DFT results

| formula | case | functional | remark | result |
|---|---|---|---|---|
| Cu(cyclo[CCHCHCHCH]) adsorbed on Al/Cu-terminated η2-CuAl(001) (axes b < c < a) | - | rev-vdW-DF2 | - | q_ads (Bader) -1.23 e; adsorption-induced work function change at a coverage of one adsorbate per 1.23 nm² 0.00 eV; upper end of the adsorbate's harmonic vibrational spectrum 3143 cm^-1 |
| Hf(cyclo[CCHCHCHCH])(CH3)2Cp adsorbed on Hf/N-terminated HfN(100) | - | rev-vdW-DF2 | - | q_ads (Bader) -1.26 e; adsorption-induced work function change at a coverage of one adsorbate per 1.54 nm² 0.24 eV; upper end of the adsorbate's harmonic vibrational spectrum 3157 cm^-1 |
| CH2CCHC on the (111) surface of iridium precovered with 3.9 nitrogen atoms per nm² | periodic surface cell of 1.03 square nanometres | rev-vdW-DF2 | - | q_ads (Bader) -0.49 e; work function shift upon adsorption -0.57 eV; upper end of the adsorbate's harmonic vibrational spectrum 3056 cm^-1 |
| AsH3/hydroxylated β-Ga2O3(010) with terminal and bridging OH coverages of 5.8 and 5.8 nm⁻² respectively | non-dissociative adsorption, θ = 0.73 nm⁻² | r2SCAN+rVV10 | - | adsorbate net charge from Bader analysis 0.07 e; vacuum energy level shift on adsorption -0.16 eV |
| RuCl4 adsorbed on Ru/Si-terminated CsCl-type RuSi(110) precovered with 7.2 CH3 per nm² | periodic surface cell of 0.97 square nanometres | rev-vdW-DF2 | the surface itself rearranges; the layer rearranges into a higher form than its reference, and a lower one may exist | q_ads (Bader) -1.20 e; work function shift upon adsorption 0.57 eV; upper end of the adsorbate's harmonic vibrational spectrum 334 cm^-1 |
| SiH2Cl2 adsorbed on Si-terminated PtSi(011) (axes b < a < c) precovered with 3.8 CH2CHCH2 per nm² | periodic surface cell of 1.58 square nanometres | rev-vdW-DF2 | - | q_ads (Bader) -0.01 e; work function shift upon adsorption -0.16 eV; upper end of the adsorbate's harmonic vibrational spectrum 2212 cm^-1 |
| BH2(ads) on Rh(111) with an initial acetylacetonate coverage of 1.9 per nm² | 1.57 nm² cell, acac: acetylacetonate | rev-vdW-DF2 | - | q_ads (Bader) 0.10 e; work function shift upon adsorption 0.02 eV; upper end of the adsorbate's harmonic vibrational spectrum 2482 cm^-1 |
| Ru(tmm)(CO)3 adsorbed on Ru(10-15) precovered with 8.9 CO per nm² | 1.69 nm² cell, tmm: trimethylenemethane | rev-vdW-DF2 | an adsorbed state may be short-lived | q_ads (Bader) -0.55 e; work function shift upon adsorption -0.47 eV; upper end of the adsorbate's harmonic vibrational spectrum 3181 cm^-1 |
| W/WSi2(112) (adatom, Si-terminated tetragonal substrate, preadsorbed Si at 12.1 nm⁻²) | periodic surface cell of 1.24 square nanometres | rev-vdW-DF2 | the surface itself rearranges; the layer rearranges into a higher form than its reference, and a lower one may exist | q_ads (Bader) 0.11 e; work function shift upon adsorption -0.14 eV; upper end of the adsorbate's harmonic vibrational spectrum 169 cm^-1 |
| SiHI2 adsorbate on Mo5Si3(110), Si-terminated | - | rev-vdW-DF2 | - | q_ads (Bader) -0.35 e; adsorption-induced work function change at a coverage of one adsorbate per 1.01 nm² 0.25 eV; upper end of the adsorbate's harmonic vibrational spectrum 1456 cm^-1 |
| ScBr3 adsorbed on the CH3CH(CH2)CH3-precovered (3.4 nm⁻²), Al/Sc-terminated Al3Sc(111) surface | periodic surface cell of 1.16 square nanometres | rev-vdW-DF2 | the layer rearranges into a higher form than its reference, and a lower one may exist | q_ads (Bader) -0.41 e; work function shift upon adsorption 0.66 eV; upper end of the adsorbate's harmonic vibrational spectrum 312 cm^-1 |
| CH3CH adsorbed on Al/Ru-terminated RuAl(110) | - | rev-vdW-DF2 | some starts fell apart, so it may be short-lived | q_ads (Bader) -0.59 e; adsorption-induced work function change at a coverage of one adsorbate per 1.01 nm² -0.45 eV; upper end of the adsorbate's harmonic vibrational spectrum 3011 cm^-1 |
| CH3OH on the (321) surface of molybdenum precovered with 6.3 iodine atoms per nm² | periodic surface cell of 1.11 square nanometres | rev-vdW-DF2 | - | q_ads (Bader) -0.02 e; work function shift upon adsorption -0.28 eV; upper end of the adsorbate's harmonic vibrational spectrum 3376 cm^-1 |
| SnCl4 adsorbate on a bare m-HfO2(-111) slab | non-dissociative adsorption, θ = 0.76 nm⁻² | r2SCAN+rVV10 | - | adsorbate net charge from Bader analysis -0.15 e; vacuum energy level shift on adsorption 0.31 eV |
| H2O2 on the fully Si–H terminated Si(110) surface | non-dissociative adsorption, θ = 0.80 nm⁻² | r2SCAN+rVV10 | at best metastable, as a reacted form is lower in r2SCAN+rVV10 | adsorbate net charge from Bader analysis -0.02 e; vacuum energy level shift on adsorption 0.47 eV |
| H2 adsorbed on silicon-terminated RhSi(011) with the MnP structure (lattice axes b < a < c) and a precoverage of 12.6 Si per nm² | periodic surface cell of 1.58 square nanometres | rev-vdW-DF2 | the search may have missed a lower arrangement of the layer | q_ads (Bader) -0.01 e; work function shift upon adsorption 0.00 eV; upper end of the adsorbate's harmonic vibrational spectrum 4263 cm^-1 |
| Si2Cl6 on Ni/Si-terminated NiSi(111) with preadsorbed Cp (1.9 nm⁻²) | periodic surface cell of 1.54 square nanometres | rev-vdW-DF2 | - | q_ads (Bader) -0.07 e; work function shift upon adsorption 0.17 eV; upper end of the adsorbate's harmonic vibrational spectrum 582 cm^-1 |
| graphite(0001) surface with BCl3 adsorbed | non-dissociative adsorption, θ = 0.77 nm⁻² | r2SCAN+rVV10 | - | adsorbate net charge from Bader analysis -0.01 e; Δφ upon adsorption 0.05 eV |
| [Pt(cyclo-CH2CH2CHCHCH2CHCHCH)(CH3)2] adsorbed on the (111) surface of platinum | - | rev-vdW-DF2 | an adsorbate's ring lies on the surface, and has nearly left its metal | q_ads (Bader) 0.37 e; adsorption-induced work function change at a coverage of one adsorbate per 1.69 nm² -1.11 eV; upper end of the adsorbate's harmonic vibrational spectrum 3031 cm^-1 |
| MoI3 on Si-precovered (17.7 nm⁻²), Si-terminated Mo3Si(110) | periodic surface cell of 1.35 square nanometres | rev-vdW-DF2 | the surface itself rearranges; the search may have missed a lower arrangement of the layer | q_ads (Bader) -0.68 e; work function shift upon adsorption 0.35 eV; upper end of the adsorbate's harmonic vibrational spectrum 237 cm^-1 |
| N2O on clean In0.5Ga0.5As(110) | non-dissociative adsorption, θ = 0.69 nm⁻² | r2SCAN+rVV10 | the alloy is an ordered stand-in | adsorbate net charge from Bader analysis -0.03 e; vacuum energy level shift on adsorption -0.18 eV |
| CH4 on the clean (001) surface of tetragonal β-Mo2N-type W2N | non-dissociative adsorption, θ = 0.68 nm⁻² | r2SCAN+rVV10 | the surface is metastable, as it has a lower form | adsorbate net charge from Bader analysis -0.02 e; Δφ upon adsorption -0.22 eV |
| ZrCl4 adsorbed on Ge(100)-(2×1) with one SH and one H per dimer, all SH on the same side of the row | non-dissociative adsorption, θ = 0.78 nm⁻² | r2SCAN+rVV10 | - | adsorbate net charge from Bader analysis -0.14 e; vacuum energy level shift on adsorption 0.82 eV |